When V8WGe (C2/m) is calculated with r²SCAN, the ρ is 8.10 g/cm^3, the E_coh is 5.05 eV atom⁻¹ and the total DOS at the Fermi energy is 1.02 per eV per atom.

When Li2Mn3Al3B16 (P6/mmm) is calculated with r²SCAN, the calculated band gap is 0.0 eV.

We ran r²SCAN on a (101)-oriented surface of Ag2HgMoS4 (I-42m) and found that its surface formation energy is 0.1 J m⁻².

We ran r²SCAN on In2SbSe5 (C2/m) and found that its V/N is 27 Å3/atom.

We ran r²SCAN+U on OsVO4 (I4_1md) and found that its highest magnetic moment on any atom is 1.03 μ_B, its saturation magnetization is 0.00 T and its energy change from FM to the most stable non-FM ordering is -25.1 meV per magnetic atom.

When ScCo2Sn (P4/mmm) is calculated with r²SCAN, the shear elastic modulus is 85 GPa and the Young's modulus E is 209 GPa.

We ran HSE on LiCuPO4 (P2_1/c) and found that its highest magnetic moment on any atom is 0.79 μ_B, its saturation magnetization is 0.00 T and its energy change from FM to the most stable non-FM ordering is -2.4 meV per magnetic atom.

When CuScTcS4 (Imm2) is calculated with r²SCAN, the V/N is 18 Å3/atom.

When Ba3Si2B6O16 (P-1) is calculated with r²SCAN, the shear elastic modulus is 51 GPa and the Young's modulus E is 127 GPa.

We ran r²SCAN on MoMnC (P4/mmm) and found that its enthalpy of formation is 0.0 eV atom⁻¹.

When LaSbO4 (P21/c) is calculated with r²SCAN+rVV10, the enthalpy of formation is -2.6 eV atom⁻¹.

We ran r²SCAN on InZr2TiN5 (Pmn2_1) and found that its magnetic moment is 0.0 μ_B/atom.

We ran r²SCAN on a (100)-oriented surface of Cr2Nb8O7 (I4/mmm) (no spin) and found that its surface formation energy is 1.9 J m⁻².

When CrSiTeO7 (P-1) is calculated with r²SCAN+rVV10 (remark: the magnetic order is undecided), the magnetic moment is 0.1 μ_B/atom.

When LiV3Rh4Sb3Te (P-43m) is calculated with r²SCAN, the enthalpy of formation is -0.5 eV atom⁻¹.

We ran r²SCAN+rVV10 on NaInSe2 (I41/amd) and found that its calculated minimum direct energy gap is 1.49 eV.

We ran r²SCAN+rVV10 on K2SnI6 (I4/m) and found that its magnetic moment is 0.0 μ_B/atom.

When In5Si2 (P2_1/m) is calculated with r²SCAN, the enthalpy of formation is 0.0 eV atom⁻¹.

We ran r²SCAN on ZrFe2Cu (R-3m) and found that its enthalpy of formation is 0.0 eV atom⁻¹.

We ran r²SCAN+U+rVV10 on CrSnSeO4 (P1) and found that its magnetic moment is 0.0 μ_B/atom.

We ran r²SCAN on KSrFe3O6 (C222_1) and found that its calculated band gap is 2.4 eV.

We ran r²SCAN+rVV10 on Ni2Au2Se5 (P2_1/m) (remark: the magnetic order is undecided) and found that its magnetic moment is 0.0 μ_B/atom.

We ran r²SCAN on MnCo3Ni4Si4 (P63/mmc) and found that its ρ is 7.46 g/cm^3, its E_compound − E_competing phases is 136 meV atom⁻¹, its E_coh is 4.93 eV atom⁻¹ and its total DOS at the Fermi energy is 0.51 per eV per atom.

We ran r²SCAN on a (100)-oriented surface of Sc6Ni8Ru8Si7 (Fm-3m) (no spin) and found that its surface formation energy is 2.2 J m⁻².